| formula | symmetry | case | theory | remark | G_bal/G_bal,clean along the same crystal direction |
|---|---|---|---|---|---|
| hexagonal TaN (tantalum nitride) | No. 187 | free-standing (0001) nanofilm (thickness 0.72 nm), 5 atomic layers thick, Ta-terminated top and bottom, top side covered with 6.7 ordered N adatoms per nm², current in the [1-100] direction at 300 K | PBEsol + non-self-consistent spin-orbit coupling on rescaled r²SCAN geometries | not checked against measurements; for the clean film: functionals differ widely on its moments | 0.824 |
| tetragonal MoSi2 (molybdenum disilicide) | No. 139 | free-standing (001) nanofilm (thickness 0.78 nm), 6 atomic layers thick, terminated on each side by Si 1.29 Å above the next Mo plane before relaxation, ordered top-side F adsorption at 9.7×10¹⁴ atoms/cm², [010] transport at 300 K | RPBE on rescaled r²SCAN geometries | not checked against measurements; for the clean film: very sensitive to the Fermi level | 1.67 |
| NiSi2 | Fm-3m | free-standing 0.62 nm thick (111) film, 6 atomic layers, both faces Si-terminated and cut 0.78 Å above the next Ni layer, with 8 H atoms/nm² adsorbed in an ordered layer on the top face, 300 K, current along [10-1] | r2SCAN | not checked against measurements; magnetic here, unlike the bulk, perhaps spuriously; for the clean film: a slightly lower magnetic state may exist | 0.828 |
| orthorhombic TiSi2 (titanium disilicide) | No. 70 | free-standing (001) nanofilm (thickness 1.07 nm), axes chosen so that a < b < c, 5-atomic-layer slab, ordered oxygen overlayer on the upper surface, coverage 5.1 atoms nm⁻², 300 K, current in the [100] direction | PBEsol on rescaled r²SCAN geometries | not checked against measurements; for the clean film: functionals differ widely on its moments | 0.951 |